formula	case	method	remark	segregation energy from substitutional solution in the NiSi bulk (negative when the solute is bound) [eV]
Mn substituting for Si at the (110) twin boundary in MnP-type NiSi	substituting for Si 1.9 Å from the boundary plane, one solute atom per 0.68 nm²	DFT (r2SCAN)	not checked against measurements	-0.15
S substituting for Ni at the coincidence interface of Pnma NiSi(010) with two sheets of graphene	substituting for Ni 0.8 Å from the interface plane, one solute atom per 1.13 nm², matched at 4:21 surface cells, rotated by 12.6°, graphene strained by 2.4% and 1%	r²SCAN+rVV10	not checked against measurements; an idealized interface, with no sites tried inside the graphene; the solute relaxes over 1 Å off that site	-4.48